First-principles data

Calculations on C2HCl5 [Pnma] with SCAN0 yield a calculated E_g^dir of 7.177 eV.